HgInLaS3 (Cmcm, orthorhombic), +1% strain applied along the [100] axis
functional: r2SCAN
longest In bond length in the first coordination shell: 3.263 Å
mean strain normal to the load axis: -0.300 %

SnNi3Y3 (Cmcm, orthorhombic)
functional: MACE-MPA-0 (machine-learned potential)
remark: without LO-TO splitting
highest phonon wavenumber at q = 0 (without LO–TO splitting): 206 cm^-1

NiSrSO6 (P312, trigonal)
functional: MS1
calculated Eg (direct): 1.861 eV

Hg2Zn3S4Se (I-4m2, tetragonal)
functional: v2-sregTM
orientationally averaged effective hole mass (harmonic average): 0.252 m0